Computed values

Q: What does BEEF-vdW give for tetragonal Cu7Ag3 in P4mm, #99 (remark: doubtful: it includes the strain energy of another functional's geometry)?
A: The ΔHf is 0.09 eV per atom.

Q: What does r2SCAN give for Fe2PtNi in I4/mmm?
A: The ΔHf is -0.24 eV per atom.

Q: What does r²SCAN+SOC give for IrPt3Sb8 in R-3?
A: The ΔHf is -0.47 eV per atom.

Task: estimate the PBEsol result for hexagonal AgYbGe in P-62m, #189.
Answer: ΔHf -0.56 eV per atom

Q: What does SevenNet-l3i5 (machine-learned potential) give for orthorhombic Sn3Ga2InAg2 in C222, #21 (remark: doubtful: it relaxed to a cell whose proportions differ from the given one's by over 8%)?
A: The ΔHf is 0.06 eV per atom.

Task: estimate the HSE06+D3(BJ) result for a sheet of NbSn2S6 in R-3 (1 layer) (remark: doubtful: it includes the strain energy of another functional's geometry).
Answer: ΔHf -0.60 eV per atom

Q: What does r2SCAN give for orthorhombic MgFr2Se2 in Ibam, #72?
A: The ΔHf is -1.43 eV per atom.

Task: estimate the LDA result for ZrPt2Se5Te in Cm (remark: doubtful: it includes the strain energy of another functional's geometry).
Answer: ΔHf -0.60 eV per atom

Q: What does PBEsol give for tetragonal CuAg7 in P4/mmm, #123?
A: The ΔHf is 0.03 eV per atom.

Q: What does r²SCAN+D4 give for In2Al4N3P3 in Cm?
A: The ΔHf is -0.45 eV per atom.

Q: What does rev-vdW-DF2 give for monoclinic Bi2SrO4 in C2/m, #12?
A: The ΔHf is -1.89 eV per atom.

Task: estimate the MS0 result for cubic CaRa2SeO6 in Fm-3m, #225 (remark: doubtful: it includes the strain energy of another functional's geometry).
Answer: ΔHf -2.28 eV per atom